Calculated properties

Crystal; Space group; Functional; ρ_calc [g/cm3]; Formation energy with respect to competing phases [meV per atom]; Cohesive energy (E_coh) [eV atom⁻¹]; DOS(EF) [per eV per atom]
NiCuSb; P63/mmc, No. 194; r²SCAN; 8.97; 389; 3.48; 0.41